Calculations on an added oxygen atom in amorphous W64B20N16 (average over simulation cells, without tunneling correction) with r2SCAN + harmonic transition-state theory (remark: not checked against measurements; a most stable site has a host atom moved to another place, and a lower one may have been missed; an unconverged hop may be higher; for H in metallic glasses such barriers are mostly above the measured ones; a learned potential made the glass; may be off by several orders of magnitude) yield a diffusion coefficient at 25 °C as log₁₀(D/(m²/s)) of -46.0, a diffusion coefficient at 100 °C as log₁₀(D/(m²/s)) of -38.1 and a diffusion coefficient at 400 °C as log₁₀(D/(m²/s)) of -24.1.

With HSE06 ΔSCF on r2SCAN geometries, we obtain for the complex formed by a substitutional aluminum impurity at the zirconium site and a substitutional carbon impurity at the oxygen site in baddeleyite (ZrO2) (charge +3, on the O site with 3 Zr at 2.05 to 2.16 Å, atom: Al with 4 O at 1.81 to 1.91 Å and 1 C at 1.94 Å, part of the defect) (remark: such values missed their lab check, which had only other elements) an Al 2p XPS chemical shift vs. Al on the Zr site (q = -1) of -0.06 eV.

Calculations on a Cl atom (bonded to Mo, and to Si of the surface) of intact adsorbed MoO2Cl2 on clean Si(100)-p(2×2) surface with asymmetric dimers (surface concentration Γ = 0.85 nm⁻²) with HSE06 ΔSCF on r2SCAN+rVV10 geometries (remark: its lab check passed, but had no case like this; at best metastable, as a reacted form is lower) yield a Cl 2p3/2 core ionization energy (relative to the vacuum level of the surface with no adsorbate, calibrated using one experimental peak) of 204.85 eV.

With r2SCAN+rVV10, we obtain for a shorted Zn0.67Mg0.33O thin-film capacitor (wurtzite structure, (0001) orientation) with ZrB2(0001) electrodes terminated by boron (thickness 8 cation layers, zigzag-chain ordering of the minority cation, ZrB2 in the AlB2 structure strained to the film's in-plane lattice, single domain, abrupt interfaces) (remark: not checked against measurements) a perpendicular strain ε_⊥ at the centre of the film, measured from bulk with the same in-plane lattice of 0.9 % and a bulk-averaged out-of-plane polar cation–anion offset Δz_bulk of 0.61 angstrom.

With DFT-r2SCAN, we obtain for the complex formed by a substitutional beryllium impurity at the boron site and the nitrogen vacancy in hexagonal BN (at the experimental lattice parameters, charge state -2) a net atomic charge from Bader analysis for one B atom 3.3 Å from the center of the defect of 2.21 e, a net atomic charge from Bader analysis for one B atom 3.5 Å from the center of the defect of 2.19 e and a net atomic charge from Bader analysis for one N atom 3.7 Å from the center of the defect of -2.23 e.

With DD-PBE0, we obtain for missing oxygen atom in amorphous In-W oxide with an In-to-W atomic ratio of 14:1 (Fermi level at the conduction band minimum (CBM), statistics over 18 possible electron trap sites) (remark: a learned potential made the glass; not checked against measurements; single trapped electrons weren't searched, and may be lower in hybrids) a sites stable in the +2 charge state, as a share of all sites of 67 % and a sites stable in the 0 charge state, as a share of all sites of 33 %.

Calculations on an O atom (bonded to 1 In, 1 Ga and 1 Zn; 3.60 Å from the defect) at an O vacancy with one H 3.2 Å away (charge -1; as H on metal; the missing O was bonded to 1 In, 1 Ga and 2 Zn; the metals nearest to the vacant site are Ga at 1.5 Å, In at 1.9 Å, Zn at 2.2 Å, In at 3.0 Å and In at 3.6 Å) in a-InGaZnO (In:Ga:Zn = 2:1:2) with LAK on r2SCAN geometries (remark: such values missed their lab check; a learned potential made the glass; metals trap two of the electrons, and in HSE06 such forms are almost never as stable as charge +1) yield a ¹⁷O C_Q of 4.45 MHz.

Calculations on an O atom (bonded to 3 Hf at 2.08 to 2.10 Å; 5.4 Å into the amorphous HfO2 from the interface) in a stack of amorphous HfO2 on an amorphous InGaZn4O7 substrate with PBEsol ΔSCF on HSE06 geometries (remark: atoms' shifts narrowly missed their lab check; one small model of the interface) yield an O 1s core-level shift with respect to the mean binding energy in the a-HfO2 interior of 0.08 eV, an O 1s binding energy shift without final-state screening, measured from the average line inside the amorphous HfO2 of 0.03 eV and a ΔBE(O 1s) from final-state screening (vs. a-HfO2 interior average) of 0.05 eV.

Calculations on a substitutional palladium impurity at the gallium site in GaN (S = 3/2 center, net charge 0, symmetry ~C3v) with r2SCAN on HSE06 geometries yield a total net spin on gallium atoms of 0.07 electrons, a total net spin on nitrogen atoms of 1.55 electrons and a total net spin on palladium atoms of 1.38 electrons.

With r2SCAN ΔSCF on r2SCAN+rVV10 geometries, we obtain for a C atom (in C6H15O3Ti; bonded to 3 H and C; one of 4 alike) of the adsorbed product of the step O-Ti(OiPr)3* + H2O → O-Ti(OH)(OiPr)2* + iPrOH (earlier: Ti(OiPr)4 binds at O-H and loses OiPr as iPrOH) on hydroxylated anatase TiO2(001) surface (4.7 terminal OH/nm²) (surface concentration Γ = 0.78 nm⁻²) (remark: not checked against measurements; the real surface's full reconstruction is left out; the product may have lower forms) a core-level C 1s binding-energy shift (relative to C bonded to 3 H and C in gaseous Ti(OiPr)4) of -0.18 eV and an initial-state part of the C 1s shift (relative to C bonded to 3 H and C in gaseous Ti(OiPr)4) of 0.66 eV.

Calculations on CH3CCHC(CH3)O* → CH3C(O)CHCCH2* + H* on Al/Cu-terminated η2-CuAl(001) (axes b < c < a) with rev-vdW-DF2 (remark: this method missed its lab check) yield an activation energy (E_a) relative to the adsorbed reactant state of 0.64 eV.

Calculations on the reaction Rh(EtCp)* → Rh(cyclo[C(CHCH3)CHCHCHCH])* + H* on Rh(100) with r2SCAN+rVV10//rev-vdW-DF2 (remark: this method puts whole depositions too far uphill; an adsorbate's ring lies on the surface, and has nearly left its metal) yield a ΔE_r (each adsorbed species calculated separately) of -0.80 eV.

Calculations on tetragonal (P42/nmc) HfO2:Gd with Gd at a cation-site fraction of 6.25% and compensating V_O at an O-site fraction of 1.56% (on a (111) polar-phase template at +1% epitaxial strain, in its own energetically favored orientation, one Hf30Gd2O63 quasirandom configuration) with HSE06 on r2SCAN+rVV10 geometries (remark: the same calculation in r2SCAN+rVV10 missed its lab check; the tetragonal cell is distorted, and is tetragonal only on average) yield a relative energy (polar Pca2_1 film = 0) of 28.3 meV per formula unit.

With DFT-r2SCAN, we obtain for an added chlorine atom in amorphous Ru80P20 (energetically preferred site, mean of the cells) (remark: a most stable site has a host atom moved to another place, and a lower one may have been missed; a learned potential made the glass) a shortest Cl–host distance of 2.32 angstrom and a nearest-neighbour count of Cl of 6.

With LAK on r2SCAN geometries, we obtain for an O atom (neighbours Ga at 1.87 Å (which has 4 O), Ga at 1.89 Å (3 O), Ga at 1.92 Å (5 O); 3.05 Å from the defect) at an O vacancy with one H 2.5 Å away (charge 0; as H on metal; the missing O was bonded to 1 In and 3 Ga; the metals nearest to the vacant site are Ga at 1.8 Å, Ga at 2.0 Å, Ga at 2.3 Å, In at 2.6 Å and Ga at 3.2 Å) in amorphous In-Ga oxide (In:Ga = 1:2) (remark: not checked against measurements; a learned potential made the glass; this form is never the stable one in HSE06) a ¹⁷O isotropic hyperfine coupling constant of -43.1 MHz, a principal ¹⁷O hyperfine coupling constant of smallest magnitude of -34.7 MHz, a ¹⁷O hyperfine coupling A_yy (intermediate-magnitude principal value) of -34.9 MHz and a largest-magnitude principal value of the ¹⁷O hyperfine tensor of -59.6 MHz.

Calculations on a Zn atom (bonded to 4 O; 3.53 Å from the defect) at an O vacancy (charge 0; the missing O was bonded to 1 Ga and 2 Zn; nearest metals Zn at 1.3 Å, Ga at 1.6 Å, Zn at 1.7 Å, Zn at 3.4 Å and Ga at 3.5 Å) in amorphous gallium zinc oxide with an atomic Ga:Zn ratio of 1:2 with LAK on r2SCAN geometries (remark: such values missed their lab check; a learned potential made the glass) yield a QCC C_Q for Zn-67 of 17.4 MHz.

Calculations on the ligand transfer F* + CF3COOH → CF3COO* + HF, which hands CF3COO to a top Li atom (originally bonded to 5 F) on LiF(100) (1.18 nm² supercell) with r2SCAN+rVV10 (remark: the ligand ends on another atom) yield an O-Li separation in the product between the intended bonding partners of 3.86 angstrom.

With LAK ΔSCF on r2SCAN geometries, we obtain for an O atom (of a hydroxyl; neighbours In at 2.11 Å (which has 5 O), In at 2.17 Å (5 O); H at 0.974 Å; 0.97 Å from the defect) at interstitial H (charge -1; as a hydroxyl; nearest metals Ga at 2.5 Å, In at 2.7 Å, In at 2.8 Å, In at 3.2 Å and Ga at 3.2 Å) in a-InGaZnO (In:Ga:Zn = 1:4:1) (remark: a learned potential made the glass; metals trap two of the electrons, and in HSE06 such forms are almost never as stable as charge +1; without the cell's charged background, about 0.2 eV higher per unit of positive charge) an oxygen 1s core-level binding energy minus its mean value in the film without defects of 0.75 eV.

With rev-vdW-DF2, we obtain for Si2H6 on Si-terminated C54 TiSi2(111) with preadsorbed CH3 (10.3 nm⁻²) (supercell area of 1.36 nm²) (remark: the surface itself rearranges; the layer rearranges into a lower form than its reference; an adsorbed state may be short-lived; the layer has a lower arrangement that the search missed; may include a further rebuilding of the surface) a net charge of the adsorbed species by Bader analysis of 0.00 e, a ΔΦ (after minus before adsorption) of 0.00 eV and a harmonic ν_max of the adsorbate of 2169 cm⁻¹.

Calculations on B on Si's site next to Si on Hf's site in HfSiO4 (I41/amd) (charge -1) with DFT-r2SCAN (remark: such values missed their lab check) yield an oxygen 1s initial-state core-level shift (CLS) in binding energy with respect to the pristine crystal, for the one atom with the lower value among 2 inequivalent types 1.1 Å from the center of the defect of -0.31 eV, an initial-state O 1s core-level binding energy shift relative to the pristine crystal for an atom 1.1 Å from the defect center (higher value of 2 inequivalent site types at that distance) of -0.09 eV, an initial-state contribution to the O 1s XPS binding-energy shift from the pristine crystal, averaged over 2 atoms 2.3 Å from the defect centre of 0.24 eV, an initial-state contribution to the O 1s XPS binding-energy shift from the pristine crystal, averaged over 2 atoms 2.4 Å from the defect centre of -0.66 eV, an initial-state O 1s core-level binding energy shift relative to the pristine crystal for an atom 2.8 Å from the defect center of 0.27 eV and an initial-state O 1s core-level binding energy shift relative to the pristine crystal for an atom 3.1 Å from the defect center of -0.94 eV.

With DFT-r2SCAN, we obtain for a Ga atom (with a share of the trapped electrons; neighbours O at 1.90, 1.96 and 1.96 Å; nearest metal Ga at 2.48 Å; 2.41 Å from the defect) at interstitial H (charge -1; as a hydroxyl; nearest metals Ga at 2.4 Å, Ga at 2.5 Å, In at 2.6 Å, Ga at 3.0 Å and Ga at 3.1 Å) in amorphous indium gallium oxide with an atomic In:Ga ratio of 1:5 (remark: a learned potential made the glass; metals trap two of the electrons, and in HSE06 such forms are almost never as stable as charge +1) an excess s-electron population in the atomic sphere over that of the same atom in the absence of the defect of 0.10.

Calculations on the recoil ejection of ZnF from the surface of initially bare wurtzite ZnO(10-10), then modified (O replaced by 2 F: 0.7 per nm²) (kick along the outward normal to the group ZnF as a whole with ligands that it shared with its neighbours, which has 2 Zn-O, 1 Zn-F and 1 F-Zn bonds to the surface and whose Zn lies 1.36 Å below the highest atom, 1.34 nm² cell at 0 K) with RPBE on r2SCAN geometries (remark: not checked against measurements) yield a neutral ZnF removal energy at frozen geometry of 4.49 eV.

With HSE06 ΔSCF on r2SCAN+rVV10 geometries, we obtain for a surface Al atom (bonded to H and 3 O; 0.6 Å above the adsorbate-free surface's top heavy atom) beside the adsorbed product of the step H2 → H* + H* (H2 dissociates at a bond to H) on bare α-Al2O3(0001) (coverage 0.73 per nm²) (remark: its calibration, in a metal, may not carry over; the product may have lower forms) an Al 2p3/2 core ionization energy (relative to the vacuum level of the surface with no adsorbate, calibrated using one experimental peak) of 77.99 eV.

Calculations on monoclinic ZrO2 of space group P21/c doped with Al at a 6.25% cation-site fraction and H at a 3.12% anion-site fraction (zero pressure, one Zr30Al2O62H2 SQS) with r2SCAN+rVV10 yield a mean Bader charge on Al atoms of 2.59 e, a mean Bader charge on Zr atoms of 2.67 e, a mean Bader charge on O atoms of -1.36 e and a mean Bader charge on H atoms of -0.60 e.